Q: What does DFT-PBEsol give for the band of the Ge-Si stretch of SiH bonded to two Cl and Ge (mixed with the skeletal bend at SiH bonded to two Cl and Ge; one mode per cell) at the reacting site after the step SiH2Cl2(g) → SiHCl2* + H* (at two bonded surface atoms (bare Ge and bare Ge)) on Si(110) surface with all other sites capped by H (1.3 nm² per periodic cell) (remark: the product may have lower forms)?
A: The ω_harm is 322 cm^-1.